Q: What does r2SCAN give for wurtzite GaN with Li on 8.33% of the cation sites and P on 8.33% of the cation sites (stress-free, one quasi-random Ga40Li4P4N48 cell, single domain) (remark: the same calculation in r2SCAN+rVV10 missed its lab check)?
A: The piezoelectric constant d31 is -1.3 pm/V and the piezoelectric constant d15 is -2.7 pm/V.

Q: What does PBEsol give for a 4-atom Ru cluster on TiN(111), with a full layer of NH in the places of the next N (lowest form found, unreacted with the surface) (remark: the same calculation in r2SCAN+rVV10 missed its lab check; rests on an intact structure that is metastable against reacting with the surface; an idealized termination)?
A: The binding energy per atom against isolated adatoms (positive if bound) is 0.29 eV, the energy per atom relative to the bulk metal is 3.03 eV, the binding energy per atom against free atoms (positive if bound) is 4.74 eV and the energy to split into adsorbed clusters of 2 and 2 atoms is 3.39 eV.

Task: estimate the harmonic transition-state theory on r2SCAN+rVV10//rev-vdW-DF2 result for the reaction CO* → C* + O* on Ru/Si-terminated CsCl-type RuSi(110) (remark: the same calculation in rev-vdW-DF2 missed its lab check on barriers; a much lower path may exist).
Answer: log10 of the forward rate constant in s⁻¹ (200 °C) -17.9, log10 of the forward rate constant in s⁻¹ (300 °C) -12.6, log10 of the forward rate constant in s⁻¹ (400 °C) -9.0, log10 of the backward rate constant in s⁻¹ (300 °C, per site at unit coverages) -4.6 and log10 of the reaction probability per collision from the gas (300 °C) -12.5

Task: estimate the r2SCAN+rVV10 result for the band of the Si-O stretch of OH bonded to Hf and Si (mixed with the motion of the slab's own bonds; one mode per cell) at the reacting site before the step O-HfCl3* + H2S → O-HfCl2(SH)* + HCl (earlier: HfCl4 binds at O-H and loses Cl as HCl) on α-cristobalite SiO2(101) with 4.9 single silanols per nm² (1.6 nm² cell) (remark: not checked against measurements; less sure, as it couples to atoms that were held).
Answer: infrared intensity (per cell, field normal to the surface) 49 km/mol

Q: What does r2SCAN-D4//ωB97X-D3(BJ) give for gaseous AlF3(CO) (name: carbonyltrifluoroaluminium) (remark: not checked against measurements; DFT may falsely share the charge between the ion's pieces)?
A: The adiabatic ionization energy (the cation is in loosely held pieces) is 12.49 eV.

Q: What does r2SCAN give for an O atom (bonded to 2 In and 2 Zn; 3.66 Å from the defect) at an O vacancy (charge +2; the missing O was bonded to 1 In, 2 Ga and 1 Zn; nearest metals Zn at 2.0 Å, In at 2.1 Å, Ga at 2.2 Å, Ga at 2.3 Å and In at 3.7 Å) in amorphous mixed oxide of indium, gallium and zinc in the atomic proportions 3:1:2 (remark: such values missed their lab check; a learned potential made the glass; includes a lasting rearrangement of the glass; the sign means little, as η is near 1)?
A: The quadrupole coupling C_Q of ¹⁷O is 2.30 MHz and the field-gradient asymmetry η is 0.99.

Q: What does HSE06 on r2SCAN geometries give for an O atom (bonded to 2 Ga and 1 Zn at 1.83 to 1.99 Å) in low-density a-InGaZnO4 model with ρ = 5.53 g·cm⁻³ (pristine, quenched model 4) (remark: such values missed their lab check; a learned potential made the glass)?
A: The quadrupole coupling C_Q of ¹⁷O is 5.85 MHz.

Task: estimate the r2SCAN + Boltzmann transport with a constant mean free path result for the hafnium iodide HfI3 (P63/mcm) (relaxed using the r2SCAN functional) (remark: this method missed its lab check; without dispersion, so weakly bound layers or chains may lie too far apart; so anisotropic that a polycrystal's value can lie far from the mean).
Answer: ordinary weak-field Hall coefficient at 295 K (negative if electron-like) (field along a) -21.3 ×10⁻¹⁰ m³/C, ordinary weak-field Hall coefficient at 295 K (negative if electron-like) (field along c) -252 ×10⁻¹⁰ m³/C and ordinary weak-field Hall coefficient at 295 K (negative if electron-like) (averaged over directions) -98.3 ×10⁻¹⁰ m³/C

Task: estimate the transition-state theory on r2SCAN+rVV10 result for the reaction Mo(cht)(CO)3 → Mo(cht)(CO)2* + CO* (Mo(cht)(CO)3 = tricarbonyl(cycloheptatriene)molybdenum) at a full inhibitor layer of pyridine (bound by pyridine → C5H4N* + ½ H2; 4.6 per nm²) on bare Mo(110) (1.54 nm² cell, gas at 10 Pa) (remark: not checked against measurements; a spectator ligand has slipped on or left its metal; from a constrained structure, not a true saddle; the inhibitors move aside, over an unknown barrier; the top may be a constrained point on the way into the layer; with estimated vibrations).
Answer: Arrhenius activation energy of the reaction from the adsorbed state (250 °C) 2.91 eV, log10 of the prefactor of the reaction from the adsorbed state in s⁻¹ (250 °C) 10.7, log10 of the rate constant of the reaction from the adsorbed state in s⁻¹ (250 °C) -17.4, log10 of the reverse rate constant in s⁻¹ (250 °C) -19.9 and log10 of the reaction probability per collision (250 °C) -30.3

Task: estimate the RPBE ΔSCF on r2SCAN+rVV10 geometries result for a C atom (in C2H6Si; bonded to 3 H and Si, and to W of the surface) of the adsorbed product of the step SiMe3* → SiMe2* + Me* (earlier: SiMe3(NMe2) dissociates at its bond to NMe2) on uncovered (110) face of tungsten (0.88 nm⁻² coverage) (remark: not checked against measurements; the product may have lower forms).
Answer: core-level C 1s binding-energy shift (relative to C bonded to 3 H and Si in gaseous SiMe3(NMe2), after adding the adsorbate-free surface's work function) -1.01 eV

Task: estimate the ωB97M-V/SMD//B3LYP-D4 result for water-solvated TiF3-NH2 (bond at the dash intact, prior to any attack).
Answer: Ti-N Wiberg bond order (bond to the leaving group) 1.2, intrinsic atomic orbital charge on the central Ti 1.67 e, intrinsic atomic orbital charge on the leaving N -0.86 e, HOMO energy -10.510 eV and LUMO energy (may be a diffuse state) 0.064 eV

Q: What does ωB97M-V/C-PCM//B3LYP-D4 give for the solution reaction HF + SiF3(OS(O)2(OH)) → SiF4 + H2SO4 (solvent: water) (solutes in molecular (undissociated) form, 1 M in pure water, implicit solvation only) (remark: checked against only a few measurements)?
A: The Gibbs energy of reaction at 25 °C is -57.4 kJ/mol.

Q: What does RPBE give for HBr on the bare palladium (111) surface (coverage 0.95 per nm², reacted: split into Br (on Pd) and H (on Pd), 1 Br-H bond opened)?
A: The shortest bond from adsorbate Br to surface Pd is 2.59 Å.

Task: estimate the scalar-relativistic r2SCAN result for an isolated neutral Cs–Pt atom pair (lowest unrestricted SCF solution located).
Answer: expectation value of S² (0.9 Å apart) 1.11, expectation value of S² (1 Å apart) 0.76, expectation value of S² (1.1 Å apart) 0.76, expectation value of S² (1.2 Å apart) 0.75, expectation value of S² (1.3 Å apart) 0.75 and expectation value of S² (1.4 Å apart) 0.75

Task: estimate the optB88-vdW on rev-vdW-DF2 geometries result for an ordered monolayer of the alcohol C8H18O (R-OH → RO* + H*, R = octyl, H* on a surface anion) on bare monoclinic WO3(001) substrate (coverage 1.84 molecules nm⁻², 1 per surface cell) (remark: not checked against measurements; protons moved, so the layer isn't quite the equation's product).
Answer: reaction energy per molecule (from the uncoated surface and the gas, negative if favourable) -2.10 eV

Task: estimate the rev-vdW-DF2 result for an extra Sn atom on the surface of free-standing puckered monolayer SnSe (remark: such values missed their lab check).
Answer: transition level above valence band (0/-1) 0.96 eV, transition level below conduction band (0/-1) 0.06 eV and transition level relative to the vacuum level (0/-1) -3.58 eV